crystal  space group  system  theory  mean outward shift of the defect site's first shell of neighbours [Å]  largest shift of a host atom [Å]
CuZr2Sb3  No. 115  neutral copper monovacancy (V_{Cu}), supercell size: 24 atoms  GGA-PBEsol  0.019  0.040